We ran DFT-r2SCAN on an α-In$_{2}$Se$_{3}$-type Ga$_{2}$Se$_{2}$Te monolayer ordered Se-Ga-Se-Ga-Te upward (the polar form is the one with its fourfold metal below, in a form with one fourfold metal, as in the polar form, but sheared, on its own relaxed lattice) (remark: not checked against measurements; the gap closes away from the polar form, so it's sensitive to the k-mesh) and found that its energy relative to the polar form is -1.04 meV per 5-atom cell.
When CH$_{3}$O adsorbed on Cl-precovered Mo(110) with 5.3 Cl atoms per nm² (supercell area of 1.12 nm²) is calculated with optB88-vdW//rev-vdW-DF2 (remark: the same calculation in rev-vdW-DF2 missed its lab check on clean surfaces), the formation energy (against CH4(g), H2O(g) and H2(g)) is -0.22 eV and the change in adsorption energy from the clean surface (positive if weaker) is 0.41 eV.
When free-standing defect-free h-BN monolayer with one Ti adatom, at 6% biaxial tensile strain (at the transition state for crossing the sheet) is calculated with r²SCAN+rVV10, the deformation energy of the sheet is 10.11 eV.
We ran optB88-vdW//rev-vdW-DF2 on AlH$_{3}$Cl* → AlH$_{2}$Cl* + H* on the Al-terminated D0₂₃ ZrAl$_{3}$(110) surface (remark: the same calculation in rev-vdW-DF2 missed its lab check) and found that its activation barrier from the adsorbed reactant is 0.07 eV.
When the complex formed by B on the Ga site and Sn on the Ga site ($\mathrm{B_{Ga}}$–$\mathrm{Sn_{Ga}}$) in zinc-blende GaAs in F$\bar{4}$3m (charge +1, atom: Sn with 4 As at 2.59 to 2.63 Å, part of the defect) is calculated with r²SCAN ΔSCF (remark: such values missed their lab check, which had only other elements; one k-point can split like atoms by about 0.3 eV), the core-level Sn 3d binding-energy shift (relative to Sn on Ga's site at charge +1) is -0.01 eV, the initial-state part of the Sn 3d shift (relative to Sn on Ga's site at charge +1) is 0.00 eV and the final-state (screening) part of the Sn 3d shift (relative to Sn on Ga's site at charge +1) is -0.01 eV.
When the gas-phase ligand exchange MoI4 + BCl3 → MoClI3 + BCl2I is calculated with ωB97X-D3(BJ), the Mo-I distance (reacting bond in the first reactant) is 2.53 Å, the Mo-I Mayer bond order (reacting bond in the first reactant) is 1.28, the Hirshfeld charge on the Mo in the first reactant is 0.34 e, the B-Cl distance (reacting bond in the second reactant) is 1.74 Å, the B-Cl Mayer bond order (reacting bond in the second reactant) is 1.33 and the Hirshfeld charge on the B in the second reactant is 0.16 e.
We ran r²SCAN+rVV10 on an N atom (in C9H24HfN3; bonded to 2 C and Hf) of the adsorbed product of the step O-H* + Hf(NEtMe)4 → O-Hf(NEtMe)3* + HNEtMe on chlorinated α-Al$_{2}$O$_{3}$(0001) surface with 5.1 nm⁻² terminal Cl and 5.1 nm⁻² bridging OH (surface coverage 0.73 nm⁻²) (remark: the product may have lower forms) and found that its shortest bond length N-C is 1.45 Å, its longest bond length N-C is 1.48 Å, its bond length N-Hf is 1.99 Å and its height above the adsorbate-free surface's top heavy atom is 2.0 Å.
When a Hf atom (bonded to 7 O at 2.05 to 2.40 Å and 1 F at 2.69 Å; bonded to the added F; 3.2 Å into the monoclinic HfO2(010) from the electrode's outer plane) at interstitial F (0.6 Å outside the electrode's outer plane) in a stack of TiN(001)/m-HfO$_{2}$(010)/TiN(001) (+7.5 O/nm²) is calculated with LAK ΔSCF on r²SCAN geometries (remark: atoms' shifts narrowly missed their lab check; one small model of the interface; includes a wider rearrangement of the stack; atoms move off their sites; the oxide's binding energies are probably too high), the difference of the Hf 4f binding energy from that of gaseous HfF4 (the solid's counted from the Fermi level, and the gas's from the vacuum level) is -8.66 eV.
We ran TASK on interstitial O near the a-HfO$_{2}$/a-In$_{2}$O$_{3}$ interface (layer: amorphous In$_{2}$O$_{3}$, distance from interface 2: 5.0 Å, bonded atoms: 2 In + 1 O (charge +2), 3 In (charge -2)) (remark: one site in one model; the glass itself may hold the carrier; includes a wider rearrangement of the stack; the defect moves or rebonds away from this site; not converged with the cell's size; the same calculation in HSE06 missed its lab check) and found that its transition level above valence band of amorphous In2O3 (0/-2) is 1.43 eV.
We ran DFT-r2SCAN on F diffusing interstitially in TiB$_{2}$ in P6/mmm (highest-energy transition state of (001) in-plane migration, F with 2 B and 2 Ti neighbors) and found that its Bader charge of F is -0.91 e and its Bader volume of F is 7.1 Å³.
When N_O near the a-HfO$_{2}$/a-InGa$_{3}$Zn$_{2}$O$_{8}$ interface (d = 1.5 Å from interface 1 into a-InGa$_{3}$Zn$_{2}$O$_{8}$, first shell 2 Ga / 1 Hf) is calculated with DFT-HSE06 (remark: one site in one model; a nearby site is lower; a lower state of another sort isn't counted; includes a wider rearrangement of the stack; not converged with the cell's size; an unsure charge correction; this method missed its lab check), the effective correlation energy U (charge +2) is -0.31 eV.
We ran LAK on r²SCAN geometries on a Ga atom (bonded to 5 O; to 4 O without the defect; 3.02 Å from the defect) at an O vacancy with one H 3.9 Å away (charge -1; as H on metal; the missing O was bonded to 1 In and 2 Ga; the metals nearest to the vacant site are In at 1.4 Å, Ga at 1.7 Å, Zn at 2.2 Å, Ga at 2.8 Å and Zn at 3.6 Å) in amorphous 1:2:1 indium-gallium-zinc oxide (remark: such values missed their lab check; a learned potential made the glass; metals trap two of the electrons, and in HSE06 such forms are almost never as stable as charge +1) and found that its quadrupole coupling C_Q of ⁷¹Ga is -12.6 MHz.
When the reaction Si* + F* + C2H6(g) → Si(C2H5)* + HF(g) at a top Si atom (originally bonded to 3 N and 1 F) on Si$_{3}$N$_{4}$(0001) (beta phase) with surface concentrations of 6.0 × 10¹⁴ F/cm² and 6.0 × 10¹⁴ NH/cm² (1.50 nm² supercell) is calculated with r²SCAN+rVV10 (remark: not checked against measurements), the reaction energy of the ligand's uptake is 1.77 eV.
When Hf on the Al site ($\mathrm{Hf_{Al}}$) in InAl$_{3}$P$_{4}$ in P$\bar{4}$3m (ordered alloy, at the chemical-potential limit that minimizes the defect formation energy, μ_Hf = -2.12 eV and μ_Al = -0.74 eV referenced to the elements) is calculated with r²SCAN with HSE06 band edges (remark: not checked against measurements), the formation energy with Fermi level at valence band top (charge +1) is 0.67 eV, the formation energy with Fermi level at valence band top (charge -1) is 5.31 eV and the formation energy with Fermi level in mid gap is 1.87 eV.
When a Cl atom (bonded to Si, and to 2 Hf of the surface; one of 2 alike) of intact adsorbed Si2Cl6 on bare monoclinic HfO2(001) (coverage 0.95 per nm²) is calculated with r²SCAN ΔSCF on r²SCAN+rVV10 geometries (remark: not checked against measurements; the surface is metastable, as it has a lower form; at best metastable, as a reacted form is lower), the core-level Cl 2p3/2 binding-energy shift (relative to Cl bonded to Si in gaseous Si2Cl6) is -1.74 eV, the initial-state part of the Cl 2p3/2 shift (relative to Cl bonded to Si in gaseous Si2Cl6) is -0.26 eV and the final-state (screening) part of the Cl 2p3/2 shift (relative to Cl bonded to Si in gaseous Si2Cl6) is -1.48 eV.
We ran DFT (LDA) on RP-structured Ca$_{4}$Zr$_{3}$O$_{10}$ ((001) film at +2% biaxial strain, space group Pc, the ideal Ruddlesden-Popper cell's axes a ≤ b, single domain at 0 K and fixed strain) (remark: not checked against measurements; the Ruddlesden-Popper cell can't hold tilts that may lower it) and found that its mean static permittivity is 27.9, its static permittivity normal to the film is 22.6, its static permittivity along a is 30.5, its static permittivity along b is 30.5 and its static permittivity along c is 22.6.
When an O atom (bonded to 3 In; 2.95 Å from the defect) at an O vacancy with one H 2.5 Å away (charge -1; as H on metal; the missing O was bonded to 4 In; the metals nearest to the vacant site are In at 1.9 Å, In at 2.0 Å, In at 2.5 Å, In at 2.7 Å and Ga at 3.6 Å) in underdense amorphous InGaZnO$_{4}$ of density 5.53 g/cm³ is calculated with LAK on r²SCAN geometries (remark: such values missed their lab check; a learned potential made the glass; metals trap two of the electrons, and in HSE06 such forms are almost never as stable as charge +1; includes a lasting rearrangement of the glass), the quadrupole coupling C_Q of ¹⁷O is 3.24 MHz.
We ran ωB97M-V//ωB97X-D3(BJ) on the gas-phase protolysis Pt(CH3)2(cod) + (CH3)3CNH2 → Pt((CH3)3CNH)(CH3)(cod) + CH4 (cod: 1,5-cyclooctadiene) (remark: this method missed its lab check on activation energies) and found that its activation enthalpy at 298 K (from separated reactants, singlet path) is 161.2 kJ/mol.
We ran PBEsol on HSE06 geometries on the complex formed by Mg on the Si site and Mg on the Si site ($\mathrm{Mg_{Si}}$–$\mathrm{Mg_{Si}}$) in 4H-SiC (4H polytype, charge +1, spin 5/2, on the hexagonal site of Si and the quasi-cubic site of Si, about Cs symmetry, nucleus: C with 3 Si at 1.85 Å and 1 Mg at 2.11 Å, 3.24 Å from the atom with the most spin) (remark: not a gapped ground state in this method) and found that its isotropic ¹³C hyperfine coupling a is 5.18 MHz, its axial ¹³C hyperfine coupling b (A∥ = a + 2b) is 5.86 MHz and its net spin on the atom (in its Voronoi cell) is 0.338 electrons.
We ran r²SCAN+rVV10 on a Si atom (in SiH; bonded to H, and to 4 W of the surface) of the adsorbed product of the step SiH3* → SiH2* + H* (earlier: SiH4 dissociates at its bond to H) on clean W(110) surface (surface coverage 0.88 nm⁻²) (remark: the product may have lower forms) and found that its bond length Si-H is 1.48 Å, its shortest bond length Si-W (to the surface) is 2.47 Å, its longest bond length Si-W (to the surface) is 3.05 Å and its height above the adsorbate-free surface's top heavy atom is 1.9 Å.
We ran rev-vdW-DF2 on the reaction Mo(HCl)(NH2)Cl4* → Mo(NH2)Cl4* + HCl* on Mo/N-terminated β-Mo2N(001) (remark: this method puts whole depositions too far uphill) and found that its reaction energy (each species adsorbed separately) is -2.41 eV.
When Nb_6 on clean tetragonal W$_{2}$N(001) (β-Mo$_{2}$N structure) (putative global minimum, unreacted with the surface) is calculated with DFT-PBEsol (remark: the same calculation in r2SCAN+rVV10 missed its lab check; a larger cell may hold a lower, longer shape; rests on an intact structure that is metastable against reacting with the surface; the program warned about an electronic state; the surface is metastable, as it has a lower form), the binding energy per atom against free atoms (positive if bound) is 7.16 eV.
When randomly placed Hf atoms on Sc sites in Al$_{3}$Sc in Pm$\bar{3}$m (12.0 defects per 100 lattice sites, i.e. 48% of the Sc sublattice) is calculated with DFT-PBEsol, the density is 4.71 g/cm³ and the volume change from the perfect crystal with as many sites (uncertain by 0.5 points or more) is -1.0 %.
We ran ωB97M-V/SMD//B3LYP-D4 on the aqueous cleavage of the Ta-O bond of TaO(OH)2-OTaO(OH)2 (a cluster model of Ta2O5) by F⁻ (4 further explicit waters, etchant at 1 mol/L, a path on which the metal first binds the new group) (remark: this method missed its lab check; includes the metal's uptake of water; the metal may hold too few waters; forms with a further bridge, which can be much lower, were left out) and found that its Gibbs energy of the reactant complex relative to the separated reactants (25 °C) is -92.8 kJ/mol, its Gibbs energy of the first transition state relative to the separated reactants (Ta-F forms, 25 °C) is -64.7 kJ/mol, its Gibbs energy of the first intermediate relative to the separated reactants (with the bond whole and a new group other than water on the metal, 25 °C) is -129.1 kJ/mol, its Gibbs energy of the second transition state relative to the separated reactants (2 H transfers, 25 °C) is -75.1 kJ/mol, its Gibbs energy of the second intermediate relative to the separated reactants (with the bond whole and a new group other than water on the metal, 25 °C) is -116.5 kJ/mol and its Gibbs energy of the third transition state relative to the separated reactants (Ta-O breaks, 25 °C) is -70.4 kJ/mol.